Task: estimate the DFT-r2SCAN result for the 99Ru Mössbauer spectrum of VRu3Ga2 (space group P4/mmm).
Answer: mean isomer shift against Ru metal -0.36 mm/s

Q: What does DFT-r2SCAN give for Ru-99 Moessbauer spectrometry of rhombohedral Ru4Cr9 (space group No. 166)?
A: The mean isomer shift against Ru metal is 0.00 mm/s.

Q: What does r²SCAN+rVV10 give for Ru-99 Moessbauer spectrometry of orthorhombic RuTaSe4 (space group No. 31)?
A: The mean isomer shift against Ru metal is -0.43 mm/s.

Q: What does DFT-r2SCAN give for Ru-99 Moessbauer spectrometry of orthorhombic Ru5Sc6Ge (space group No. 71)?
A: The mean isomer shift against Ru metal is -0.11 mm/s.

Task: estimate the DFT-r2SCAN result for the 99Ru Mössbauer spectrum of Zr5MnRu4 (space group P4/mmm).
Answer: mean isomer shift against Ru metal -0.02 mm/s

Q: What does DFT-r2SCAN give for Ru-99 Moessbauer spectrometry of orthorhombic Ru4Nb3Zr (space group No. 47)?
A: The mean isomer shift against Ru metal is 0.01 mm/s.

Task: estimate the DFT-r2SCAN result for Ru-99 Moessbauer spectrometry of monoclinic InRu6Ta5 (space group No. 10).
Answer: mean isomer shift against Ru metal -0.11 mm/s

Task: estimate the DFT-r2SCAN result for Ru-99 Moessbauer spectrometry of tetragonal Ru4NiSc5 (space group No. 123).
Answer: mean isomer shift against Ru metal -0.11 mm/s